We ran RPBE//r²SCAN+rVV10 on the etch step (*O)SiF3 + HCl(g) + H2O(g) → *OH + H2O(g) + SiClF3(g) (HCl breaking the last Si-O back bond, with H2O as the proton's relay; once the site has reacted with 1 HF) on SiO₂(0001) (α-quartz, 9.7 geminal SiOH/nm²) (1.44 nm² slab model) (remark: not checked against measurements; a better way to the gas may need less) and found that its ΔE for desorbing both volatile reaction products is 0.23 eV.